Formula & System & Method & Remark & Energy of the transition state relative to the neutral dangling bond alone, H2 in the gas and a hole at the valence edge of Ge [eV] & Energy of the final state relative to the neutral dangling bond alone, H2 in the gas and a hole at the valence edge of Ge [eV] \\
\hline
Ge DB backed by three Ge atoms near the Ge(001)/GeO2 interface & 1.5 Å into the Ge from interface 2, total charge +1, reaction: Ge-H + H on an anion → bare Ge + H2 & r2SCAN meta-GGA & one path at one site in one model; not checked against measurements & 0.81 & 0.70 \\